Simulation summary

| Formula | Symmetry | Case | Functional | Calculated VBM–CBM gap [eV] | measured |
|---|---|---|---|---|---|
| zinc-blende SiGe | F-43m | -3.6% uniaxial strain parallel to [001] | PBEsol0 | 1.1 | Si0.5Ge0.5 (alloy, amorphous): optical gap 1.43 eV (film, hydrogenated a-Si,Ge:H, about 50 at.% Ge, magnetron sputtered, Tauc plot) |